transition-state theory on RPBE with PBEsol's prefactor run on isolated Ta adatom at the A-type step (square microfacet) of Hf(0001) (remark: the same calculation in r2SCAN+rVV10 missed its lab check on barriers; functionals disagree on its spin; the slab's magnetism may be an artefact) finished: edge-diffusion jump rate per path along the base of the step at 25 °C = 0.0079 s⁻¹, edge-diffusion jump rate per path along the base of the step at 100 °C = 6.6 s⁻¹, edge-diffusion jump rate per path along the base of the step at 250 °C = 14000 s⁻¹, edge-diffusion jump rate per path along the base of the step at 400 °C = 990000 s⁻¹
transition-state theory on RPBE with r2SCAN+rVV10's prefactor run on single Mo adatom at a close-packed step of Ag(100) (remark: the same calculation in r2SCAN+rVV10 missed its lab check on barriers; the adatom is metastable, as it's lower once it enters or rearranges the surface) finished: edge-diffusion jump rate per path along the base of the step at 25 °C = 4.2e+07 s⁻¹, edge-diffusion jump rate per path along the base of the step at 100 °C = 3.8e+08 s⁻¹, edge-diffusion jump rate per path along the base of the step at 250 °C = 4.7e+09 s⁻¹, edge-diffusion jump rate per path along the base of the step at 400 °C = 1.9e+10 s⁻¹
transition-state theory on r2SCAN+rVV10 run on single Ta adatom at a close-packed step of Pt(100) (remark: this method missed its lab check on barriers; the adatom is metastable, as it's lower once it enters or rearranges the surface) finished: edge-diffusion jump rate per path along the base of the step at 25 °C = 9.3e-07 s⁻¹, edge-diffusion jump rate per path along the base of the step at 100 °C = 0.0051 s⁻¹, edge-diffusion jump rate per path along the base of the step at 250 °C = 92 s⁻¹, edge-diffusion jump rate per path along the base of the step at 400 °C = 21000 s⁻¹
transition-state theory on PBEsol run on a single W adatom at a close-packed step of Pd(100) (remark: the same calculation in r2SCAN+rVV10 missed its lab check on barriers; the adatom is metastable, as it's lower once it enters or rearranges the surface) finished: edge-diffusion jump rate per path along the base of the step at 25 °C = 8.8e-08 s⁻¹, edge-diffusion jump rate per path along the base of the step at 100 °C = 0.00077 s⁻¹, edge-diffusion jump rate per path along the base of the step at 250 °C = 24 s⁻¹, edge-diffusion jump rate per path along the base of the step at 400 °C = 7500 s⁻¹